DFT results

With scalar-relativistic LDA, we obtain for a single gas-phase pair of neutral Al and Se atoms (lowest-energy spin-unrestricted solution found) (remark: unlike r2SCAN's) a net number of unpaired electrons at 0.3 Å of 1 and a net number of unpaired electrons at 0.35 Å of 1.
Calculations on an isolated pair of neutral P and Mn atoms (lowest electronic state found, spin-unrestricted) with scalar-relativistic ωB97M-V (remark: unlike r2SCAN's) yield a net number of unpaired electrons at 1.2 Å of 4, a net number of unpaired electrons at 1.3 Å of 2, a net number of unpaired electrons at 1.5 Å of 2, a net number of unpaired electrons at 1.6 Å of 2 and a net number of unpaired electrons at 1.8 Å of 2.
With scalar-relativistic r2SCAN, we obtain for a single gas-phase pair of neutral As and Cs atoms (lowest-energy spin-unrestricted solution found) a net number of unpaired electrons at 1.4 Å of 0.00, a net number of unpaired electrons at 1.5 Å of 0.00, a net number of unpaired electrons at 1.6 Å of 0.00, a net number of unpaired electrons at 1.8 Å of 0.00, a net number of unpaired electrons at 2 Å of 0.00 and a net number of unpaired electrons at 2.2 Å of 0.00.
Calculations on a single gas-phase pair of neutral Y and Mo atoms (lowest-energy spin-unrestricted solution found) with scalar-relativistic MP2 (remark: less sure, as one determinant describes the pair poorly; unlike r2SCAN's) yield a net number of unpaired electrons at 2 Å of 1.
Calculations on an isolated pair of neutral Zr and Xe atoms (lowest electronic state found, spin-unrestricted) with scalar-relativistic ωB97M-V (remark: unlike r2SCAN's) yield a net number of unpaired electrons at 2.6 Å of 2, a net number of unpaired electrons at 2.8 Å of 2, a net number of unpaired electrons at 3 Å of 2 and a net number of unpaired electrons at 3.25 Å of 2.
With scalar-relativistic r2SCAN, we obtain for a single gas-phase pair of neutral He and Zr atoms (lowest-energy spin-unrestricted solution found) a net number of unpaired electrons at 0.3 Å of 4, a net number of unpaired electrons at 0.35 Å of 4, a net number of unpaired electrons at 0.4 Å of 4, a net number of unpaired electrons at 0.45 Å of 4, a net number of unpaired electrons at 0.5 Å of 4 and a net number of unpaired electrons at 0.6 Å of 4.
With scalar-relativistic r2SCAN, we obtain for an isolated pair of neutral In and Re atoms (lowest electronic state found, spin-unrestricted) a net number of unpaired electrons at 2 Å of 4 and a net number of unpaired electrons at 2.4 Å of 4.
With scalar-relativistic r2SCAN, we obtain for an isolated pair of neutral Sc and Tc atoms (lowest electronic state found, spin-unrestricted) a net number of unpaired electrons at 0.6 Å of 0.00, a net number of unpaired electrons at 0.7 Å of 0.00, a net number of unpaired electrons at 0.8 Å of 0.00, a net number of unpaired electrons at 0.9 Å of 0.00, a net number of unpaired electrons at 1 Å of 0.00 and a net number of unpaired electrons at 1.1 Å of 0.00.